Simulation summary

| Formula | Space group | Method | Bulk modulus K [GPa] | experiment |
|---|---|---|---|---|
| orthorhombic Na2Pd2In | Immm, #71 | r2SCAN+rVV10 | 48 | - |
| trigonal Pt2CuB2 | P-3m1, #164 | DFT (r2SCAN) | 144 | - |
| trigonal Ge3SiO8 | P3_221, #154 | DFT (r2SCAN) | 43 | - |
| cubic Mn3GaC | Pm-3m, #221 | DFT (r2SCAN) | 115 | - |
| ErIr3B | Pm-3m | DFT (r2SCAN) | 244 | - |
| Sc2TeS2 | Fdd2 | DFT (r2SCAN) | 51 | - |
| orthorhombic niobium (Nb) | Pnma, #62 | DFT (r2SCAN) | 174 | Nb (bcc, Im-3m): bulk modulus 170.2 GPa |
| monoclinic Tl3ScIn2Se6 | C2/m, #12 | r2SCAN+rVV10 | 50 | - |
| monoclinic gadolinium oxyhydroxide (GdO(OH)) | P2_1/m, #11 | DFT (r2SCAN) | 110 | - |
| rhombohedral Hf16C15 | R-3m, #166 | DFT (r2SCAN) | 233 | - |
| K4IrAgSn9 | Fmm2 | r2SCAN+rVV10 | 16 | - |
| tetragonal BaTi8NbGa26AlO5 | I4mm, #107 | DFT (r2SCAN) | 121 | - |
| B2 cesium iodide | - | r2SCAN+rVV10 | 14 | bulk modulus 12.5 GPa (CsCl type, 300 K, adiabatic, from measured single-crystal constants, ultrasonic pulse) |
| monoclinic Li2Sn3O7 | C2, #5 | r2SCAN+rVV10 | 129 | - |
| rhombohedral La8O10F3 | R-3m, #166 | DFT (r2SCAN) | 106 | - |
| orthorhombic Fe3Pt13 | Amm2, #38 | DFT (r2SCAN) | 245 | - |